Relaxed structures from a DFT study of interstitial H in amorphous In-Hf-Zn oxide (In:Hf:Zn = 3:1:2)

They can include metastable forms and reference structures, such as a clean host or a free molecule. Learned potentials proposed many of the starting structures, and made any amorphous part.

A periodic cell (HHf10In30O85Zn20, charge -1), relaxed in r2SCAN:
146
Lattice="12.2085 0 0 0 12.2085 0 0 0 12.2085" pbc="T T T"
O 10.365 1.228 0.054
Zn 5.11 8.152 0.064
O 5.418 11.518 0.105
O 5.63 6.264 0.172
O 12.042 11.217 0.29
O 7.165 1.869 0.482
O 6.835 9.022 0.508
Zn 9.047 5.578 0.568
O 0.435 8.306 0.71
Zn 7.398 12.184 0.889
O 2.89 11.078 1.007
O 3.778 1.186 1.097
Zn 3.778 3.073 1.063
O 1.333 5.633 1.114
Zn 0.814 3.683 1.161
O 9.467 8.968 1.495
In 2.347 9.168 1.544
O 5.471 3.757 1.576
O 0.599 1.297 1.667
O 7.948 4.596 1.869
In 11.246 9.997 1.888
Hf 4.703 11.762 2.047
Hf 10.714 1.219 2.084
Hf 6.085 5.657 2.068
O 11.43 3.394 2.244
O 10.257 6.093 2.188
O 4.582 9.424 2.242
Zn 1.69 12.079 2.273
In 0.04 6.853 2.392
O 6.712 11.258 2.434
O 8.95 2.138 2.571
Hf 6.95 2.773 2.604
O 2.46 3.381 2.614
O 7.233 7.238 2.59
Hf 6.677 9.266 2.622
O 10.275 11.624 2.675
Zn 2.56 5.405 2.828
Zn 9.792 4.289 2.876
O 4.288 6.171 2.935
O 0.909 10.404 2.857
O 5.574 1.278 3.105
O 2.022 7.927 3.237
In 9.263 7.597 3.3
Zn 3.595 1.959 3.544
O 11.286 8.382 3.525
O 3.29 12.149 3.498
O 0.797 5.383 3.753
In 0.561 3.081 3.916
O 6.269 4.515 3.876
In 3.988 7.972 3.995
O 8.278 9.35 3.979
O 11.272 1.542 4.156
H 8.884 0.197 4.258
O 5.757 8.912 4.483
In 0.729 9.358 4.653
O 7.312 2.434 4.757
O 9.507 4.03 4.796
In 9.295 1.864 4.869
O 1.655 1.47 5.023
Zn 4.635 4.29 5
In 9.33 10.802 4.984
In 6.078 0.922 5.383
O 4.24 2.353 5.362
O 8.436 6.741 5.352
Zn 12.162 0.477 5.482
O 11.408 10.817 5.538
In 7.585 4.766 5.553
Zn 7.218 8.328 5.633
O 2.546 10.056 5.613
In 2.956 12.094 5.572
O 2.893 4.848 5.848
In 0.852 5.742 5.8
O 0.358 3.622 5.919
O 3.941 7.405 5.981
O 0.604 7.855 6.051
O 4.905 11.588 6.192
O 7.845 11.841 6.318
Zn 10.598 3.876 6.443
O 5.562 5.117 6.535
O 9.108 9.141 6.558
In 2.355 2.885 6.747
In 4.254 9.422 6.827
O 9.971 1.959 6.907
O 11.156 5.653 6.865
In 9.754 7.183 7.08
O 0.232 0.431 7.414
O 6.265 8.849 7.369
O 6.234 1.679 7.47
O 7.928 3.896 7.467
Hf 3.729 6.092 7.484
Zn 11.235 10.88 7.542
O 2.883 0.908 7.562
O 1.591 6.072 7.874
In 8.24 0.98 7.97
In 5.85 3.66 8.033
Hf 0.913 8.137 8.019
In 7.942 10.137 7.965
O 3.093 8.113 8.216
In 4.921 0.211 8.267
O 3.737 3.905 8.329
O 0.724 10.158 8.252
In 11.388 1.923 8.535
O 1.026 3.169 8.52
O 11.213 7.885 8.514
O 3.538 10.793 8.525
O 9.636 11.402 8.459
Zn 0.057 5.03 8.595
O 8.808 6.434 8.816
Hf 1.666 11.94 8.794
O 6.786 11.587 8.948
O 5.178 6.308 9.006
O 10.703 3.845 9.058
Zn 6.372 7.827 9.133
In 8.626 4.434 9.369
O 9.046 1.575 9.809
O 11.855 0.322 9.903
O 7.758 9.039 9.882
Zn 10.337 7.04 10.019
In 3.19 9.15 10.037
In 2.439 3.296 10.068
O 6.559 3.855 10.065
O 4.907 0.947 10.202
O 1.206 8.168 10.157
O 2.09 1.148 10.384
O 5.162 8.97 10.441
O 2.733 5.471 10.601
O 11.995 5.892 10.595
O 2.007 10.803 10.61
In 9.902 11.86 10.56
In 4.907 5.213 10.767
O 10.377 9.706 10.847
In 6.433 10.614 10.755
Zn 11.251 4.103 11.011
In 0.2 9.727 11.139
Zn 5.856 2.281 11.224
O 4.102 3.355 11.391
O 9.362 4.161 11.429
In 3.528 0.071 11.518
O 0.645 3.145 11.529
Hf 1.484 6.629 11.529
O 9.228 7.042 11.595
Zn 8.805 2.313 11.692
O 8.291 11.177 11.733
In 0.363 0.981 11.774
Hf 8.739 8.934 11.849
O 3.093 8.02 12.085

A periodic cell (HHf10In30O85Zn20, charge -1), relaxed in HSE06:
146
Lattice="12.2085 0 0 0 12.2085 0 0 0 12.2085" pbc="T T T"
O 10.39 1.254 0.002
O 5.425 11.551 0.11
O 5.568 6.269 0.232
Zn 5.085 8.181 0.182
O 0.024 11.216 0.316
O 7.147 1.855 0.497
Zn 9.065 5.6 0.535
O 6.91 9.069 0.516
O 0.423 8.304 0.729
Zn 7.398 12.154 0.906
O 3.694 1.206 1.013
Zn 3.8 3.086 1.07
O 1.318 5.638 1.12
O 2.986 11.005 1.069
Zn 0.843 3.647 1.162
O 9.527 8.976 1.492
In 2.357 9.109 1.548
O 0.615 1.309 1.63
O 5.469 3.775 1.607
O 7.933 4.611 1.806
In 11.286 10.018 1.876
Hf 10.742 1.266 2.039
Hf 4.685 11.941 2.029
Hf 6.111 5.643 2.095
O 4.632 8.963 2.107
O 11.449 3.426 2.248
O 10.236 6.099 2.204
Zn 1.67 12.03 2.197
In 0.013 6.846 2.388
O 6.612 11.267 2.462
O 10.287 11.672 2.505
O 8.979 2.181 2.553
Hf 6.968 2.774 2.596
O 2.429 3.388 2.605
O 7.246 7.241 2.621
Hf 6.66 9.256 2.618
Zn 2.508 5.42 2.828
Zn 9.775 4.287 2.873
O 0.927 10.37 2.877
O 5.482 1.381 3.052
O 4.317 5.94 3.175
O 2.064 7.866 3.227
In 9.276 7.64 3.275
O 11.298 8.373 3.53
O 3.275 12.163 3.494
Zn 3.491 1.998 3.623
O 0.756 5.396 3.776
In 0.535 3.115 3.931
O 6.407 4.48 3.887
In 4.028 7.861 3.986
O 8.272 9.358 3.985
O 11.294 1.542 4.13
H 9.115 0.109 4.256
O 5.712 8.953 4.475
O 7.338 2.284 4.679
In 0.717 9.346 4.667
O 9.481 4.001 4.799
In 9.318 1.829 4.854
Zn 4.636 4.432 4.927
O 1.684 1.504 5.012
In 9.278 10.754 5.117
Zn 12.163 0.453 5.44
In 6.012 0.977 5.413
O 4.256 2.463 5.365
O 8.425 6.763 5.395
In 7.608 4.808 5.579
Zn 7.178 8.346 5.638
O 11.391 10.796 5.553
In 2.93 12.091 5.569
O 2.491 10.088 5.662
In 0.84 5.75 5.817
O 0.355 3.623 5.931
O 2.867 4.887 5.882
O 3.935 7.43 5.998
O 0.608 7.858 6.061
O 4.882 11.627 6.17
O 7.821 11.851 6.34
Zn 10.589 3.883 6.425
O 5.564 5.148 6.528
O 9.051 9.133 6.604
In 2.404 2.912 6.738
In 4.218 9.428 6.817
O 9.986 1.94 6.896
O 11.15 5.657 6.869
In 9.734 7.172 7.104
O 0.282 0.404 7.371
O 7.914 3.87 7.442
O 6.224 8.879 7.381
O 2.9 0.915 7.545
O 6.218 1.688 7.483
Hf 3.712 6.102 7.498
Zn 11.249 10.906 7.569
O 1.574 6.095 7.893
In 8.236 0.995 7.952
In 5.84 3.679 8.015
Hf 0.886 8.139 8.035
In 7.914 10.146 8.007
O 3.074 8.12 8.226
In 4.926 0.202 8.269
O 3.748 3.921 8.33
O 0.709 10.16 8.31
In 11.49 1.929 8.444
O 9.615 11.426 8.447
O 1.077 3.173 8.505
O 11.179 7.908 8.506
O 3.544 10.786 8.501
Zn 0.061 5.014 8.594
O 8.855 6.34 8.818
Hf 1.708 11.926 8.779
O 10.72 3.775 9.038
O 5.147 6.329 9.034
O 6.752 11.568 8.976
Zn 6.301 7.879 9.161
In 8.637 4.349 9.352
O 8.895 1.598 9.825
O 11.831 0.364 9.865
O 7.755 9.04 9.891
O 6.549 3.872 10.04
Zn 10.343 6.975 10.005
In 2.466 3.284 10.072
In 3.191 9.106 10.051
O 4.87 0.944 10.189
O 1.166 8.165 10.162
O 2.089 1.127 10.363
O 5.147 8.981 10.523
In 9.866 11.936 10.523
O 2.724 5.454 10.612
O 11.991 5.858 10.563
O 2.07 10.79 10.605
In 4.907 5.235 10.788
In 6.439 10.604 10.791
O 10.406 9.831 10.884
Zn 11.262 4.059 10.986
In 0.221 9.744 11.134
Zn 5.854 2.275 11.185
O 4.122 3.376 11.386
O 9.375 4.161 11.41
In 3.526 0.019 11.492
O 0.674 3.139 11.519
Hf 1.469 6.615 11.524
O 9.271 7.089 11.597
In 0.369 0.986 11.735
Zn 8.78 2.33 11.717
O 8.294 11.207 11.718
Hf 8.787 8.981 11.849
O 3.027 7.998 12.039

A periodic cell (HHf10In30O85Zn20, charge -1), relaxed in r2SCAN:
146
Lattice="12.2085 0 0 0 12.2085 0 0 0 12.2085" pbc="T T T"
O 11.745 11.162 0.01
O 5.447 11.134 0.073
O 10.276 1.197 0.183
O 5.644 6.188 0.197
H 5.782 10.211 0.344
O 3.051 7.668 0.398
O 7.202 1.849 0.508
Zn 8.947 5.572 0.554
O 6.601 8.97 0.595
O 0.351 8.393 0.705
O 4.168 1.102 0.902
Zn 7.488 12.173 0.874
O 2.825 11.155 1.036
Zn 3.775 2.958 1.132
Zn 0.734 3.688 1.211
O 1.241 5.584 1.177
O 9.3 9.034 1.482
In 2.325 9.2 1.583
O 0.526 1.185 1.701
O 5.415 3.761 1.662
In 11.189 9.945 1.749
O 7.939 4.563 1.905
Hf 6.012 5.678 2.134
O 10.221 6.115 2.138
Hf 4.682 11.814 2.15
Hf 10.657 1.194 2.176
O 11.344 3.327 2.294
In 0.007 6.868 2.395
O 4.537 9.609 2.388
O 6.723 11.271 2.383
Zn 1.661 12.057 2.397
O 2.385 3.332 2.606
O 7.184 7.255 2.645
O 8.868 1.97 2.719
Hf 6.926 2.796 2.662
Hf 6.607 9.287 2.717
Zn 2.51 5.485 2.798
O 0.821 10.38 2.767
O 10.228 11.546 2.831
Zn 9.756 4.349 2.903
O 4.258 6.198 3.089
O 5.573 1.288 3.187
O 1.904 7.842 3.217
In 9.223 7.598 3.275
O 11.209 8.416 3.509
O 3.258 0.027 3.551
Zn 3.262 1.986 3.821
O 0.752 5.388 3.818
O 6.295 4.582 3.909
In 0.445 3.177 3.998
In 3.863 8.101 4.102
O 8.269 9.343 4.08
O 11.242 1.521 4.244
O 5.745 8.906 4.539
In 0.774 9.305 4.587
O 7.298 2.543 4.802
O 9.544 4.034 4.804
In 9.622 10.717 4.784
In 9.254 1.87 4.957
Zn 4.625 4.51 4.997
O 2.867 9.779 5.035
O 1.728 1.383 5.182
In 5.874 1.164 5.34
O 4.2 2.555 5.418
O 8.547 6.774 5.354
Zn 7.205 8.177 5.532
O 11.631 10.809 5.498
Zn 12.185 0.524 5.584
In 7.635 4.794 5.58
In 2.841 11.768 5.723
O 8.533 0.042 5.756
O 2.923 4.931 5.939
In 0.944 5.82 5.879
O 0.44 3.635 5.989
O 4.11 7.4 6.064
O 4.929 11.639 6.147
O 0.714 7.978 6.16
Zn 10.662 3.938 6.474
O 5.646 5.149 6.564
O 11.187 5.727 6.702
O 9.591 9.333 6.684
In 2.416 2.873 6.842
In 4.511 9.384 6.91
O 10.038 2.122 6.982
In 9.938 7.293 7.047
O 6.61 8.688 7.302
O 6.311 1.736 7.416
O 2.175 10.471 7.443
O 0.092 0.413 7.481
O 8.004 4.028 7.535
Zn 11.137 10.755 7.477
Hf 3.775 6.113 7.563
O 2.956 0.81 7.723
In 8.414 0.991 7.911
O 1.658 6.213 7.937
In 5.929 3.705 8.064
Hf 1.217 8.473 8.065
In 8.158 9.963 8.07
In 4.974 0.261 8.184
O 3.291 8.136 8.28
O 3.806 3.906 8.392
O 1.116 3.021 8.549
O 7.056 11.683 8.486
In 11.408 2.081 8.623
O 11.473 7.632 8.565
O 9.661 11.402 8.558
Zn 12.105 5.652 8.684
O 8.729 6.666 8.748
Hf 1.496 11.906 8.804
Zn 6.854 7.417 8.895
O 0.184 10.152 8.859
O 4.751 10.447 8.856
O 10.814 4.132 9.052
O 5.298 6.271 9.055
In 8.701 4.584 9.407
O 9.203 1.635 9.792
O 7.436 9.093 9.943
O 11.864 0.476 9.96
In 2.416 3.282 10.124
O 6.611 3.824 10.108
Zn 10.348 7.352 10.189
O 1.482 8.151 10.209
In 3.69 9.041 10.16
O 5.22 0.656 10.282
In 6.366 10.941 10.336
O 2.269 10.729 10.419
O 2.132 1.131 10.514
In 10.004 11.841 10.635
O 2.746 5.406 10.668
In 4.93 5.132 10.789
O 11.909 6.088 10.843
O 10.252 9.331 10.829
Zn 11.294 4.251 11.031
In 0.177 9.625 10.964
Zn 5.847 2.238 11.309
O 4.124 3.264 11.414
O 9.381 4.181 11.426
O 8.865 7 11.535
In 3.539 12.131 11.466
Zn 8.816 2.329 11.645
O 0.595 3.159 11.577
Hf 1.566 6.645 11.609
O 8.217 11.171 11.592
In 0.369 1.003 11.825
Hf 8.49 8.912 11.861
Zn 4.991 8.002 12.09

A periodic cell (HHf10In30O85Zn20, charge -1), relaxed in HSE06:
146
Lattice="12.2085 0 0 0 12.2085 0 0 0 12.2085" pbc="T T T"
O 5.468 11.138 0.066
O 10.266 1.224 0.183
O 5.607 6.157 0.238
H 5.786 10.218 0.341
O 3.039 7.643 0.41
O 7.17 1.842 0.531
Zn 8.921 5.564 0.545
O 6.61 8.968 0.605
O 0.332 8.381 0.694
O 4.13 1.082 0.908
Zn 7.463 12.155 0.859
O 2.842 11.108 1.021
Zn 3.783 2.941 1.144
Zn 0.766 3.686 1.207
O 1.213 5.601 1.178
O 9.315 9.03 1.474
In 2.308 9.173 1.575
O 0.513 1.138 1.658
O 5.38 3.755 1.747
In 11.178 9.959 1.703
O 7.91 4.546 1.882
Hf 10.672 1.206 2.174
Hf 6.016 5.662 2.169
O 10.19 6.103 2.15
Hf 4.671 11.8 2.153
O 11.352 3.333 2.275
In 12.17 6.869 2.37
O 4.546 9.599 2.397
O 6.714 11.262 2.384
Zn 1.663 12.017 2.36
O 2.329 3.329 2.612
O 8.888 1.999 2.728
Hf 6.918 2.772 2.683
O 7.188 7.25 2.655
Hf 6.607 9.283 2.718
O 0.792 10.346 2.714
Zn 2.477 5.61 2.796
O 10.242 11.554 2.818
Zn 9.725 4.318 2.885
O 5.569 1.266 3.194
O 4.273 6.161 3.208
O 1.929 7.802 3.191
In 9.217 7.601 3.272
O 3.24 0.039 3.526
O 11.201 8.399 3.499
Zn 3.194 1.981 3.829
O 0.717 5.426 3.828
O 6.359 4.574 3.931
In 0.419 3.247 3.976
In 3.853 8.149 4.142
O 8.285 9.346 4.078
O 11.261 1.549 4.237
O 5.755 8.894 4.533
In 0.733 9.291 4.555
O 7.301 2.49 4.801
O 9.53 4.024 4.804
In 9.636 10.719 4.764
O 2.764 9.818 4.92
In 9.263 1.863 4.961
Zn 4.614 4.605 4.962
O 1.77 1.336 5.24
In 5.803 1.217 5.345
O 4.176 2.624 5.381
O 8.558 6.78 5.375
Zn 7.218 8.197 5.541
O 11.627 10.804 5.48
Zn 12.206 0.517 5.553
In 7.646 4.814 5.591
In 2.856 11.732 5.712
O 8.634 0.036 5.783
In 0.947 5.835 5.887
O 0.458 3.632 5.968
O 2.916 4.98 5.965
O 4.089 7.48 6.116
O 4.926 11.655 6.146
O 0.736 7.984 6.15
Zn 10.666 3.948 6.443
O 5.639 5.175 6.563
O 11.198 5.729 6.712
O 9.595 9.324 6.708
In 2.454 2.882 6.824
O 10.043 2.135 7.003
In 4.544 9.371 7.033
In 9.952 7.294 7.06
O 6.638 8.688 7.324
O 6.296 1.745 7.415
O 2.273 10.445 7.445
O 0.134 0.391 7.46
O 7.989 4.039 7.527
Zn 11.14 10.773 7.477
Hf 3.78 6.119 7.586
O 2.992 0.812 7.757
In 8.421 0.985 7.912
O 1.661 6.232 7.947
In 5.927 3.719 8.055
Hf 1.236 8.447 8.066
In 8.183 9.966 8.089
In 4.991 0.255 8.188
O 3.824 3.922 8.392
O 3.303 8.114 8.356
In 11.512 2.099 8.531
O 1.179 3.045 8.522
O 7.065 11.675 8.47
O 11.489 7.634 8.556
O 9.671 11.41 8.583
Zn 12.102 5.656 8.688
O 8.763 6.625 8.759
O 0.222 10.156 8.829
Hf 1.544 11.89 8.789
Zn 6.888 7.402 8.912
O 4.779 10.446 8.892
O 10.831 4.086 9.044
O 5.315 6.267 9.074
In 8.715 4.53 9.392
O 9.041 1.621 9.834
O 11.833 0.553 9.929
O 7.448 9.102 9.942
In 2.436 3.278 10.127
O 6.602 3.831 10.095
Zn 10.324 7.302 10.187
O 1.466 8.167 10.23
In 3.684 9.052 10.21
O 5.225 0.642 10.283
In 6.389 10.95 10.334
O 2.299 10.744 10.403
O 2.128 1.126 10.517
In 9.967 11.958 10.629
O 2.743 5.397 10.678
In 4.929 5.135 10.799
O 11.904 6.066 10.822
O 10.251 9.231 10.817
In 0.115 9.606 10.919
Zn 11.3 4.223 11.017
Zn 5.855 2.239 11.276
O 4.133 3.267 11.42
O 9.384 4.182 11.407
O 8.796 6.987 11.54
In 3.543 12.131 11.465
O 0.616 3.158 11.575
Hf 1.554 6.646 11.605
O 8.235 11.166 11.584
Zn 8.777 2.354 11.684
In 0.36 1.011 11.794
Hf 8.496 8.904 11.854
Zn 4.999 7.989 12.124
O 11.698 11.161 12.139

A periodic cell (Hf10In30O85Zn20), relaxed in r2SCAN:
145
Lattice="12.2085 0 0 0 12.2085 0 0 0 12.2085" pbc="T T T"
O 10.223 1.166 0.186
O 5.474 6.308 0.293
Zn 4.976 8.299 0.368
O 7.222 1.871 0.524
Zn 8.971 5.535 0.551
O 0.39 8.336 0.628
O 6.768 8.893 0.623
O 4.42 0.966 0.83
Zn 7.635 0.029 0.903
Zn 3.823 2.833 1.128
O 1.332 5.615 1.123
O 2.824 11.201 1.11
Zn 0.76 3.706 1.194
O 9.351 8.961 1.452
In 2.258 9.218 1.49
O 0.502 1.145 1.689
O 5.404 3.743 1.678
In 11.148 9.953 1.727
O 7.926 4.555 1.908
Hf 6.003 5.669 2.148
O 10.246 6.076 2.118
Hf 10.644 1.192 2.166
O 4.537 9.434 2.234
O 6.635 11.244 2.182
Hf 4.634 11.784 2.216
O 11.36 3.321 2.274
In 0.031 6.843 2.356
Zn 1.623 12.056 2.471
O 2.413 3.274 2.554
O 8.851 1.963 2.731
Hf 6.911 2.785 2.689
O 7.189 7.221 2.686
Hf 6.672 9.266 2.661
O 0.763 10.371 2.701
Zn 2.548 5.428 2.794
O 10.16 11.548 2.806
Zn 9.753 4.326 2.902
O 4.256 6.197 3.123
O 1.929 7.836 3.082
O 5.577 1.241 3.228
In 9.241 7.558 3.261
O 11.221 8.372 3.479
O 3.246 0.058 3.583
O 0.788 5.35 3.77
Zn 3.255 2.013 3.875
O 6.277 4.57 3.933
In 0.429 3.152 3.991
O 8.278 9.344 4.025
In 3.838 8.126 4.091
O 11.223 1.506 4.236
O 5.726 8.95 4.47
In 0.729 9.299 4.529
O 7.275 2.537 4.829
O 9.527 4.021 4.801
In 9.582 10.732 4.78
O 2.77 9.83 4.886
In 9.232 1.859 4.965
Zn 4.624 4.513 5.028
O 1.721 1.369 5.2
O 8.518 6.775 5.327
In 5.874 1.137 5.39
O 4.203 2.546 5.465
Zn 7.166 8.188 5.48
O 11.597 10.803 5.457
Zn 12.177 0.504 5.563
In 7.621 4.784 5.593
O 8.46 0.036 5.746
In 0.943 5.794 5.838
In 2.841 11.738 5.753
O 2.923 4.932 5.939
O 0.437 3.62 5.98
O 4.03 7.461 6.096
O 0.714 7.944 6.083
O 4.923 11.598 6.179
Zn 10.653 3.91 6.468
O 5.621 5.178 6.612
O 11.172 5.71 6.641
O 9.556 9.332 6.657
In 2.409 2.857 6.855
O 10.006 2.095 6.98
In 9.914 7.277 6.98
In 4.518 9.345 6.995
O 6.609 8.64 7.279
O 2.198 10.397 7.441
Zn 11.081 10.727 7.436
O 0.074 0.39 7.458
O 6.283 1.701 7.475
O 7.964 4.002 7.541
Hf 3.756 6.098 7.596
O 2.959 0.755 7.746
In 8.367 0.949 7.925
O 1.631 6.194 7.9
Hf 1.178 8.44 7.995
In 5.901 3.691 8.094
In 8.14 9.919 8.088
In 4.976 0.189 8.242
O 3.78 3.898 8.394
O 3.276 8.069 8.393
O 11.436 7.611 8.488
O 9.629 11.396 8.542
O 7.017 11.609 8.538
In 11.386 2.053 8.602
O 1.116 2.956 8.56
Zn 12.07 5.628 8.614
O 8.732 6.628 8.702
O 0.144 10.13 8.767
Hf 1.453 11.888 8.776
Zn 6.859 7.345 8.856
O 4.674 10.356 8.863
O 10.8 4.105 9.008
O 5.257 6.299 9.129
In 8.687 4.56 9.4
O 9.177 1.62 9.788
O 11.85 0.462 9.95
O 7.427 9.003 9.931
In 2.42 3.254 10.134
O 6.584 3.842 10.14
Zn 10.303 7.32 10.095
O 1.349 8.134 10.111
In 3.414 9.139 10.179
O 5.272 0.56 10.361
In 6.337 10.811 10.41
O 2.164 1.093 10.544
O 2.048 10.738 10.472
In 9.957 11.85 10.623
O 2.729 5.396 10.653
O 10.217 9.307 10.731
O 11.909 6.041 10.768
In 4.913 5.167 10.878
In 0.085 9.624 10.891
Zn 11.303 4.195 10.983
Zn 5.848 2.204 11.319
O 4.122 3.242 11.435
O 9.402 4.162 11.405
Hf 1.492 6.637 11.517
O 8.896 6.934 11.495
O 4.724 10.168 11.549
In 3.543 12.029 11.46
Zn 8.803 2.338 11.635
O 0.595 3.127 11.578
O 8.172 11.145 11.605
In 0.376 0.958 11.816
Hf 8.51 8.844 11.829
O 3.091 8.011 12.094
O 11.664 11.138 12.188
